Crystal, Case, Theory, Remark, Thermochemical threshold energy at 0 K [eV]
appearance of F⁺ from gaseous RhOF under electron impact (co-products: RhO + 2 e⁻), -, B2GP-PLYP-D3(BJ)//ωB97X-D3(BJ), not checked against measurements, 21.34
gas-phase DI process e⁻ + Ga(CF3)3 → 2e⁻ + Ga(CF3)2⁺ + CF3, -, ωB97M-V//ωB97X-D3(BJ), not checked against measurements, 10.96
gas-phase dissociative electron attachment e⁻ + YCl3(OMe2) → YCl2(OMe2) + Cl⁻, -, PBE0-D3(BJ)//ωB97X-D3(BJ), not checked against measurements, 2.03
gas-phase dissociative ionization e⁻ + SiH(NHtBu)2 → SiH(NHtBu) + NHtBu⁺ (rearranged) + 2 e⁻, -, B2GP-PLYP-D3(BJ)//ωB97X-D3(BJ), not checked against measurements, 7.43
the gas-phase dissociative electron attachment e⁻ + GeH3(SMe) → GeH2(SMe) + H⁻, -, CCSD(T)//ωB97X-D3(BJ), not checked against measurements, 2.74
gas-phase dissociative electron attachment e⁻ + SnMe3(dmae) → SnMe2(dmae) + CH3⁻, dmae: 2-dimethylaminoethoxo, PBE0-D3(BJ)//ωB97X-D3(BJ), not checked against measurements, 2.75
electron-impact cracking of SnCl4(OH2) gas to SnCl3(OH2)⁺ + Cl + 2e⁻, -, ωB97M-V//ωB97X-D3(BJ), not checked against measurements, 10.82
gas-phase dissociative electron attachment e⁻ + Hmmp → CH3OCHC(CH3)2OH + H⁻, parent molecule: 1-methoxy-2-methyl-2-propanol, PBE0-D3(BJ)//ωB97X-D3(BJ), not checked against measurements, 3.32